Computed values

r²SCAN+rVV10 run on free-standing (111) slab of monoclinic (P21/c) ZrO2 with 6 cation layers, bare, doped with 2 N for O and 1 O vacancy per 49 Å² cell, dopants in the outermost cation layer (remark: not checked against measurements) finished: mean cation CN of N = 4, mean N bond distance = 2.145 Å, average Bader effective charge of N = -1.69 e, minimum distance between nitrogen atoms = 3.72 Å, minimum distance r_min from N to the O vacancy site = 2.29 Å, change in bond vectors far from the dopant atoms (mean) = 0.01 Å